Simulation summary

We ran r²SCAN+rVV10+SOC on Zn substituting for Cu in stannite Cu2HgGeS4 (I-42m) (1 in 8) (remark: doubtful: it includes the strain energy of another functional's geometry) and found that its substitution energy is 0.12 eV.
We ran DFT (PBEsol) on Sc substituting for Al in AlN (P42/mnm) (1 in 32) and found that its substitution energy is -0.08 eV.
We ran hybrid DFT (HSE06) on a substitutional Cl impurity at the Te site (Cl_Te) in bismuth oxytelluride (Bi2O2Te) (I4/mmm, no. 139) (on 1 of 5 sublattice sites) (remark: doubtful: it includes the strain energy of another functional's geometry) and found that its substitution energy is -0.77 eV.
When a substitutional Nb impurity at the Np site (Nb_Np) in neptunium disilicide (NpSi2) (C2/c, no. 15) (on 1 of 8 sublattice sites) is calculated with optPBE-vdW (remark: doubtful: it includes the strain energy of another functional's geometry), the substitution energy is 1.35 eV.
When Ni substituting for Au (site 1 of 3) in PtAu3 (Pmm2) (1 in 24) is calculated with AM05 (remark: doubtful: it includes the strain energy of another functional's geometry), the substitution energy is 0.38 eV.
We ran BLYP on a substitutional Mn impurity at the Nb site (Mn_Nb) in tetragonal yttrium orthoniobate (on 1 of 10 sublattice sites) (remark: doubtful: it includes the strain energy of another functional's geometry) and found that its substitution energy is 4.83 eV.
When a substitutional Zn impurity at the Cu site (Zn_Cu) in Cu2HgSiS2Te2 (C2, no. 5) (on 1 of 8 sublattice sites) is calculated with hybrid DFT (HSE06) (remark: doubtful), the substitution energy is 0.44 eV.
When a substitutional Ta impurity at the Mo site (Ta_Mo) (site 2 of 2) in TiMoC (R3m, no. 160) (on 1 of 8 sublattice sites) is calculated with MACE-MPA-0 (machine-learned potential), the substitution energy is -0.62 eV.
When Ag substituting for Ti in HfTiMoSi6 (P2) (1 in 4) is calculated with SevenNet-l3i5 (machine-learned potential), the substitution energy is 3.17 eV.
We ran hybrid DFT (HSE06) on a substitutional Sn impurity at the Bi site (Sn_Bi) in Na2YBiTe4 (P2/m, no. 10) (on 1 of 4 sublattice sites) (remark: doubtful: it includes the strain energy of another functional's geometry) and found that its substitution energy is 0.57 eV.
When a substitutional Si impurity at the Sb site (Si_Sb) (site 3 of 6) in InGa2Sb3 (P3m1, no. 156) (on 1 of 18 sublattice sites) is calculated with SCAN+rVV10 (remark: doubtful: it includes the strain energy of another functional's geometry), the substitution energy is 0.76 eV.
We ran DFT (r2SCAN) on a substitutional Br impurity at the S site (Br_S) (next to 1 Hf and 2 Zr) in a sheet of HfZrTaS6 (on 1 of 18 sublattice sites) and found that its substitution energy is 0.00 eV.
When a substitutional Zn impurity at the Al site (Zn_Al) in johachidolite (CaAlB3O7) (on 1 of 4 sublattice sites) is calculated with hybrid DFT (HSE06), the substitution energy is 6.54 eV.
We ran r²SCAN+SOC on a substitutional Cd impurity at the Al site (Cd_Al) (site 1 of 3) in AgAl5 (P4/mmm, no. 123) (on 1 of 20 sublattice sites) (remark: doubtful) and found that its substitution energy is 0.80 eV.
We ran MACE-MPA-0+D3(BJ) (machine-learned potential) on Hg substituting for Ga (site 2 of 4) in Ga4Al4TeSe7 (P3m1) (1 in 16) and found that its substitution energy is 1.21 eV.
We ran DFT (PBEsol) on Co substituting for Pt in LiBa2PtO6 (Fm-3m) (1 in 4) (remark: doubtful) and found that its substitution energy is -0.02 eV.
We ran MACE-MPA-0 (machine-learned potential) on As substituting for Se (2-fold site) in Ga5P3Se3 (Pm) (1 in 9) and found that its substitution energy is 1.22 eV.
When a substitutional C impurity at the O site (C_O) in Ca6In2O (Fm-3m, no. 225) (on 1 of 4 sublattice sites) is calculated with SevenNet-l3i5 (machine-learned potential), the substitution energy is 6.12 eV.
We ran MACE-MPA-0 (machine-learned potential) on a substitutional Pt impurity at the Cu site (Pt_Cu) in CaCu2Ga3 (P6/mmm, no. 191) (on 1 of 12 sublattice sites) and found that its substitution energy is -1.30 eV.
We ran HSE06+D3(BJ) on a substitutional Zr impurity at the Bi site (Zr_Bi) (site 4 of 5) in Bi5SbTe9 (P3m1, no. 156) (on 1 of 15 sublattice sites) (remark: doubtful: it includes the strain energy of another functional's geometry) and found that its substitution energy is -1.26 eV.
We ran r²SCAN+D3(BJ) on a substitutional Tl impurity at the In site (Tl_In) in InGaSn2 (P4/mmm, no. 123) (on 1 of 8 sublattice sites) (remark: doubtful: the cells may differ in a second way, such as a distortion that only some of them made, so their differences needn't come from the stated change) and found that its substitution energy is 0.57 eV.
When P substituting for Te in CsTe (Pbam) (1 in 16) is calculated with PET-OMat-S+D3(BJ) (machine-learned potential), the substitution energy is 1.82 eV.
When a substitutional S impurity at the O site (S_O) in Zr4O (Pm-3m, no. 221) (on 1 of 7 sublattice sites) is calculated with DFT (PBEsol), the substitution energy is 2.96 eV.
When a substitutional N impurity at the O site (N_O) (site 3 of 3) in sodium tellurate(IV) (Na2TeO3) (P21/c, no. 14) (on 1 of 24 sublattice sites) is calculated with DFT (PBEsol), the substitution energy is 5.05 eV.
We ran PET-OMAD-S (machine-learned potential) on a substitutional Na impurity at the Ir site (Na_Ir) in CuAu-type NbIr (on 1 of 16 sublattice sites) and found that its substitution energy is 3.47 eV.
When a substitutional Cu impurity at the Ag site (Cu_Ag) in MgTiAuAg (F-43m, no. 216) (on 1 of 8 sublattice sites) is calculated with DFT (r2SCAN), the substitution energy is -0.07 eV.
When a substitutional Ag impurity at the Ni site (Ag_Ni) in CoPt4Ni4 (I4/mmm, no. 139) (on 1 of 12 sublattice sites) is calculated with DFT (r2SCAN), the substitution energy is 0.77 eV.
We ran hybrid DFT (HSE06) on Cd substituting for Cu in CuNO3 (R-3c) (1 in 8) (remark: doubtful: it includes the strain energy of another functional's geometry) and found that its substitution energy is -0.09 eV.
When a substitutional Al impurity at the Si site (Al_Si) (site 5 of 5) in Si5C7 (Pm, no. 6) (on 1 of 20 sublattice sites) is calculated with DFT (PBEsol) (remark: doubtful), the substitution energy is 1.17 eV.
When Ir substituting for Nb in Ba2LaNbO6 (C2/m) (1 in 4) is calculated with PET-OMat-S (machine-learned potential), the substitution energy is 6.93 eV.
We ran DFT (r2SCAN) on a substitutional Au impurity at the Rh site (Au_Rh) (site 2 of 3) in Sr2Rh4InAs3 (C222, no. 21) (on 1 of 12 sublattice sites) and found that its substitution energy is 1.21 eV.
We ran DFT (PBEsol) on a substitutional Cu impurity at the Zn site (Cu_Zn) (next to 4 Co and 8 Zn) in MnCoZn2 (P4mm, no. 99) (on 1 of 16 sublattice sites) (remark: doubtful: it relaxed to a cell whose proportions differ from the given one's by over 8%) and found that its substitution energy is 0.08 eV.